Crystal & Space group & Method & Result \\
\hline
Cs$_2$CdCrBr$_6$ & I4/mmm & r²SCAN+U+rVV10 & site moments (Cr) 3.57 μB \\
Li2Mo(PO4)2 & Cc & r²SCAN+U & site moments (Mo) 1.10 μB \\
Zr$_2$WMn$_3$ & R$\bar{3}$m & r2SCAN meta-GGA & site moments (Zr) -0.59 μB; site moments (W) -0.57 μB; site moments (Mn) 2.28 μB \\
SrRh(BO$_3$)$_2$ & R$\bar{3}$ & r2SCAN meta-GGA & site moments (Rh) 0.51 μB; site moments (O) 0.04 μB \\